Simulation summary

optB86b-vdW gives Na6Nb5MoOF35 (space group P1) a heat of formation of -3.1 eV atom⁻¹. DFT (r2SCAN) predicts that Cs2TiTeS2 (space group Cmcm) has a heat of formation of -1.5 eV atom⁻¹. DFT (r2SCAN) gives BaPbO2 (space group P2_1/c) a net spin moment of 0.0 μB per atom. r2SCAN+rVV10 predicts that LiGdGe30Te24Se8 (space group Cm) has a calculated band gap of 0.5 eV. DFT (r2SCAN) gives Ta6V8Ge3C10As3 (space group Pm) (remark: the magnetic order is undecided) a maximum local magnetic moment of 0.28 μ_B and a magnitude of the spin polarisation P at the Fermi energy of 4 %. the study of a defect (r2SCAN, against HSE06's band edges) gives interstitial Cu in Aurivillius-phase SrBi2Ta2O9 (space group Cmc21) an E_f(defect) at E_F = (E_V + E_C)/2 for the most favorable chemical potentials of 0.92 eV and an interstitial incorporation energy of copper from its elemental phase, with the Fermi level at the centre of the band gap of 0.92 eV. DFT (r2SCAN) gives Ra2Zr6N9 (space group P-31m) a net spin moment of 0.0 μB per atom. DFT (r2SCAN) predicts that a neutral O vacancy in La2NdCuAl2O9 (space group P2/c) (O-rich) has a formation enthalpy of 1.4 eV. hybrid DFT (HSE06) gives Sr3PtTi2O9 (space group P-3c1) a calculated band gap of 3.5 eV. r2SCAN+U+rVV10 gives the (1-10) Y3CuO6 surface (space group P-1) a specific surface energy of 1.1 J/m². DFT (r2SCAN) predicts that ScNbSi2O8 (space group I-4m2) has a heat of formation of -3.1 eV atom⁻¹. r2SCAN+U gives nickel aluminate (NiAl2O4) (space group P4_122) a maximum local magnetic moment of 1.68 μ_B, a magnetization of 0.00 T and an energy of the lowest non-ferromagnetic order relative to the ferromagnetic state of -3 meV per magnetic atom. DFT (r2SCAN) predicts that a (11-20)-oriented surface of dinickel germanide (Ni2Ge) (space group P6_3/mmc) (spin-restricted) has a specific surface energy of 1.4 J/m². r2SCAN+U+rVV10 predicts that LiCrF6 (space group R-3) (remark: the magnetic order is undecided) has a net spin moment of 0.1 μB per atom. r2SCAN+rVV10 predicts that Zr3TiIn4Si6Te2 (space group Amm2) has a shear modulus of 45 GPa and an elastic modulus (E) of 111 GPa. DFT (r2SCAN) gives the (201) Mg6GeO8 surface (space group Cmmm) a specific surface energy of 1.2 J/m². DFT (r2SCAN) gives Zr6In2N (space group Fm-3m) an elongation of the Wulff shape of 1, an ECS flatness of 1, an average surface energy γ_avg of the Wulff particle of 1.56 J/m², a formation energy at a particle size of 5 nm of -0.387 eV atom⁻¹ and a sphericity Ψ of the equilibrium particle shape of 0.93. the study of adsorption in HSE06 (starting from r2SCAN's structures) predicts that the (10-1) TlSc3S5 surface (space group P2_1/m) has a CO adsorption energy (HSE06) of -0.42 eV. r2SCAN+rVV10 gives the (112) Ac5AgS4 surface (space group P4/mmm) a specific surface energy of 0.9 J/m². DFT (r2SCAN) predicts that In2Cr3O12 (space group R-3) has a B_0 of 21 GPa. DFT (r2SCAN) gives a (110)-oriented surface of zirconium diarsenide (ZrAs2) (space group Pnnm) a WF of 4.8 eV. r2SCAN+U predicts that K2BaV2(PO4)4 (space group P-1) has a mass density of 3.34 g/cm3 and a signed distance to the hull of all other phases (positive above) of 22 meV atom⁻¹. hybrid DFT (HSE06) gives gadolinium pyrogermanate (Gd2Ge2O7) (space group C2/m) a calculated minimum vertical gap between the valence and conduction bands of 5.78 eV, a calculated band gap including spin-orbit coupling of 5.77 eV, a mass density of 5.92 g/cm3 and a signed distance to the hull of all other phases (positive above) of -35 meV atom⁻¹. Experiment gives Gd2Ge2O7 (phase not stated) a density of 6.7 g/cm³. DFT (r2SCAN) predicts that Zn2In4Se7S (space group R3m) has a heat of formation of -0.7 eV atom⁻¹.